Computed values

Q: What does r²SCAN+U give for Ni2Rh2O5 in C2/m, monoclinic?
A: The site magnetic moment (max.) is 1.69 μB, the net magnetization is 0.00 T and the energy gain of the FM state over the most stable alternative spin configuration is -35 meV per magnetic atom.